{"compound": "6 Rh atoms clustered on an α-cristobalite SiO₂(101) surface having 4.9 single surface hydroxyls (one OH per Si) per nm²", "system": "most stable configuration found, no reaction with the surface", "method": "HSE06+D3(BJ)//r²SCAN+rVV10", "remark": "the same calculation in r2SCAN+rVV10 missed its lab check; may include a change of the surface itself", "energy gain per atom on clustering of isolated adatoms (positive if clustering is favorable) [eV]": 1.61, "binding energy per atom relative to free atoms (positive = bound) [eV]": 2.59}
{"compound": "β-Si₃N₄(0001) with 6.0 NH₂/nm² and 6.0 NH/nm²", "system": "band of the scissor of NH2 bonded to two Si (one mode per cell) at the reacting site after the step N-MoF5* + N2H4 → N-MoF4(NHNH2)* + HF (earlier: MoF6 binds at N-H and loses F as HF; one surface proton had also moved), 1.5 nm² per periodic cell", "method": "GGA-PBEsol", "remark": "not checked against measurements; the product may have lower forms; rough, from few k-points", "I_IR per cell (in-plane, x + y) [km/mol]": 120}
{"compound": "SiI₃OCH(CH₂N(CH₃)₂)(CH₃)* → dmap* + SiI₃* on Si-terminated NiSi₂(111)", "system": "dmap: 1-dimethylamino-2-propoxide", "method": "RPBE//rev-vdW-DF2", "remark": "only an estimate, as no saddle converged", "transition-state energy relative to the gas-phase reactant [eV]": 1.00}
{"compound": "gas-phase DEA reaction ReO₂ + e⁻ → ReO⁻ + O", "method": "B2GP-PLYP-D3(BJ)//ωB97X-D3(BJ)", "remark": "not checked against measurements", "reaction threshold energy from thermochemistry at 0 K [eV]": 5.42}